DFT results

Compound	System	Method	Remark	Result
m-HfO$_2$ (100) slab in vacuum (P21/c, 6 cation layers)	surface loading of 1 NH$_3$ for every 27 Å² of each face	r2SCAN+rVV10	not checked against measurements	avg. cation Bader charge, cation layer no. 1 from surface, avg. of both faces 2.57 e; avg. cation Bader charge, cation layer no. 2 from surface, avg. of both faces 2.64 e; avg. cation Bader charge, cation layer no. 3 from surface, avg. of both faces 2.65 e
polar o-phase (Pca21) Hf$_{0.5}$Zr$_{0.5}$O$_2$ (001) film with 6 layers of metal ions and vacuum on both sides	P along c, Hf and Zr ordered on alternate planes, adsorption of 1 × (Cl⁻ on the positive side, H⁺ on the negative side) per 26 Å²	r2SCAN+rVV10	not checked against measurements	layer-averaged cation Bader charge (cation layer 1, numbered from the positive face of the polarisation) 2.60 e; layer-averaged cation Bader charge (cation layer 2, numbered from the positive face of the polarisation) 2.67 e; layer-averaged cation Bader charge (cation layer 3, numbered from the positive face of the polarisation) 2.67 e; layer-averaged cation Bader charge (cation layer 4, numbered from the positive face of the polarisation) 2.67 e; layer-averaged cation Bader charge (cation layer 5, numbered from the positive face of the polarisation) 2.67 e; layer-averaged cation Bader charge (cation layer 6, numbered from the positive face of the polarisation) 2.62 e
m-ZrO$_2$ (001) slab in vacuum (P21/c, 4 cation layers)	surface loading of 2 H$_2$O for every 27 Å² of each face	r2SCAN+rVV10	not checked against measurements	avg. cation Bader charge, cation layer no. 1 from surface, avg. of both faces 2.67 e; avg. cation Bader charge, cation layer no. 2 from surface, avg. of both faces 2.67 e
a free-standing (110) film of 4 cation layers cut from rutile (P42/mnm) TiO2	at +2% biaxial strain, bare	r2SCAN+rVV10	not checked against measurements	avg. cation Bader charge, cation layer no. 1 from surface, avg. of both faces 2.31 e; avg. cation Bader charge, cation layer no. 2 from surface, avg. of both faces 2.34 e
6-cation-layer free-standing (001) slab of C2/m θ-Al$_2$O$_3$	Miller indices referred to a 11.8 × 2.9 × 5.6 Å cell, under -2% biaxial strain, clean surfaces	r2SCAN+rVV10	not checked against measurements	avg. cation Bader charge, cation layer no. 1 from surface, avg. of both faces 2.50 e; avg. cation Bader charge, cation layer no. 2 from surface, avg. of both faces 2.50 e; avg. cation Bader charge, cation layer no. 3 from surface, avg. of both faces 2.50 e
(0001)-cut slab of B4 (wurtzite, P63mc) AlN with 5 cationic layers and vacuum on both sides	bare, faces named by its polarization as cut	r2SCAN+rVV10	not checked against measurements; the film left that phase as it relaxed, and what it became depends on the search	layer-averaged cation Bader charge (cation layer 1, numbered from the positive face of the polarisation) 2.41 e; layer-averaged cation Bader charge (cation layer 2, numbered from the positive face of the polarisation) 2.44 e; layer-averaged cation Bader charge (cation layer 3, numbered from the positive face of the polarisation) 2.44 e; layer-averaged cation Bader charge (cation layer 4, numbered from the positive face of the polarisation) 2.44 e; layer-averaged cation Bader charge (cation layer 5, numbered from the positive face of the polarisation) 2.41 e
(0001)-cut slab of B4 (wurtzite, P63mc) GaN with 6 cationic layers and vacuum on both sides	2×2 slab, positive and negative faces covered with OH⁻ and H⁺, respectively, at 3 per 35 Å² each	r2SCAN+rVV10	not checked against measurements	layer-averaged cation Bader charge (cation layer 1, numbered from the positive face of the polarisation) 1.69 e; layer-averaged cation Bader charge (cation layer 2, numbered from the positive face of the polarisation) 1.62 e; layer-averaged cation Bader charge (cation layer 3, numbered from the positive face of the polarisation) 1.62 e; layer-averaged cation Bader charge (cation layer 4, numbered from the positive face of the polarisation) 1.62 e; layer-averaged cation Bader charge (cation layer 5, numbered from the positive face of the polarisation) 1.62 e; layer-averaged cation Bader charge (cation layer 6, numbered from the positive face of the polarisation) 1.63 e
free-standing (01-11) film of 8 cation layers cut from hexagonal (P-3m1) La2O3	Miller indices referred to a 3.9 × 3.9 × 6.1 Å cell, clean surface	r2SCAN+rVV10	not checked against measurements	avg. cation Bader charge, cation layer no. 1 from surface, avg. of both faces 2.07 e; avg. cation Bader charge, cation layer no. 2 from surface, avg. of both faces 2.08 e; avg. cation Bader charge, cation layer no. 3 from surface, avg. of both faces 2.08 e; avg. cation Bader charge, cation layer no. 4 from surface, avg. of both faces 2.08 e
unsupported MgO(100) film (NaCl structure, Fm-3m, 8 cation layers)	2×2 cell, with 1 × (O replaced by 2 F) on each face per 35 Å² cell	r2SCAN+rVV10	not checked against measurements	avg. cation Bader charge, cation layer no. 1 from surface, avg. of both faces 1.69 e; avg. cation Bader charge, cation layer no. 2 from surface, avg. of both faces 1.67 e; avg. cation Bader charge, cation layer no. 3 from surface, avg. of both faces 1.67 e; avg. cation Bader charge, cation layer no. 4 from surface, avg. of both faces 1.67 e
C2/m β-Ga$_2$O$_3$ as a free-standing (010) film of 10 cation layers	2 adsorbed H$_2$O per face per 69 Å² surface unit cell, indices based on a 12.2 × 3.0 × 5.8 Å unit cell	r2SCAN+rVV10	not checked against measurements	avg. cation Bader charge, cation layer no. 1 from surface, avg. of both faces 1.91 e; avg. cation Bader charge, cation layer no. 2 from surface, avg. of both faces 1.92 e; avg. cation Bader charge, cation layer no. 3 from surface, avg. of both faces 1.96 e; avg. cation Bader charge, cation layer no. 4 from surface, avg. of both faces 1.95 e; avg. cation Bader charge, cation layer no. 5 from surface, avg. of both faces 1.96 e